Calculated properties

| Formula | Case | Theory | Remark | Result |
|---|---|---|---|---|
| amorphous multicomponent oxide with In, Ga and Zn cations in a mole ratio of 5:1:3 | In atom (bonded to 6 O at 2.11 to 2.34 Å), defect-free, quenched sample 5 | DFT-r2SCAN | such values missed their lab check, which had only other elements; a learned potential made the glass | ¹¹⁵In NMR quadrupolar coupling parameter C_Q -114 MHz; quadrupolar asymmetry 0.30 |
| amorphous indium zinc oxide with an atomic In:Zn ratio of 5:1 | In atom (bonded to 6 O; to 5 O without the defect; 2.47 Å from the defect) at interstitial H (charge -1; as a hydroxyl; nearest metals In at 2.5 Å, In at 2.5 Å, In at 2.6 Å, In at 2.9 Å and In at 2.9 Å) | LAK on r²SCAN geometries | such values missed their lab check, which had only other elements; a learned potential made the glass; the structure isn't a minimum in HSE06; it may ionize in a larger cell; metals trap two of the electrons, and in HSE06 such forms are almost never as stable as charge +1; includes a lasting rearrangement of the glass | ¹¹⁵In NMR quadrupolar coupling parameter C_Q 268 MHz |
| amorphous multicomponent oxide with In, Ga and Zn cations in a mole ratio of 4:1:1 | In atom (bonded to 5 O; 3.15 Å from the defect) at an O vacancy (charge +2; the missing O was bonded to 4 In; nearest metals In at 2.0 Å, In at 2.3 Å, In at 2.5 Å, In at 2.6 Å and In at 3.1 Å) | DFT-r2SCAN | such values missed their lab check, which had only other elements; a learned potential made the glass; includes a lasting rearrangement of the glass | ¹¹⁵In NMR quadrupolar coupling parameter C_Q 347 MHz; quadrupolar asymmetry 0.45 |
| amorphous indium gallium oxide with an atomic In:Ga ratio of 1:2 | In atom (bonded to 5 O; 3.59 Å from the defect) at an O vacancy (charge +2; the missing O was bonded to 2 Ga; nearest metals Ga at 2.2 Å, Ga at 2.7 Å, Ga at 2.9 Å, In at 3.4 Å and In at 3.5 Å) | LAK on r²SCAN geometries | such values missed their lab check, which had only other elements; a learned potential made the glass; the sign means little, as η is near 1 | ¹¹⁵In NMR quadrupolar coupling parameter C_Q 199 MHz |